First-principles data

hexagonal CrMnPt6 (space group No. 187) by r²SCAN -> density of states at the Fermi level with spin-orbit coupling 1.08 per eV per atom, cohesion energy calculated with SO coupling 5.04 eV per atom
CaSe4Br6 (space group P-1) by HSE06 -> calculated min. direct gap 2.46 eV, calculated SOC-corrected band gap 2.27 eV
tetragonal YMgSn2 (space group No. 123) by r²SCAN -> DOS at the Fermi level 0.48 per eV per atom
triclinic CsPaH2Cl8 (space group No. 2) by r2SCAN+rVV10 -> main component V_zz of the EFG tensor at Cs -2.10 ×10²¹ V/m², Cs quadrupolar asymmetry parameter η_Q 0.39, magnitude of the Cs quadrupole coupling constant 0.174 MHz, highest zero-field quadrupole resonance frequency of the Cs nuclei 0.037 MHz, main component V_zz of the EFG tensor at Pa -5.32 ×10²¹ V/m², Pa quadrupolar asymmetry parameter η_Q 0.68
triclinic C18H28Cl4N4O10S2Zn (space group No. 2) by r2SCAN+rVV10 -> atomic volume 10.0 Å³ per atom
triclinic FeCo3 (space group No. 2) by r²SCAN -> per-atom electron population of the occupied Fe(3d) states 6.7, iron 3d band centre (filled states only, Fermi level at zero) -3.25 eV, per-atom electron population of the occupied Co(3d) states 7.7, cobalt 3d band centre (filled states only, Fermi level at zero) -3.19 eV
tetragonal ordered NiPdSn0.5Si0.5 (space group No. 99) by r²SCAN -> E_form -0.46 eV per atom
tetragonal La5PtSe4 (space group No. 139) by r2SCAN+rVV10 -> average Bader charge of La 1.56 e, average Bader charge of Pt -1.82 e, average Bader charge of Se -1.50 e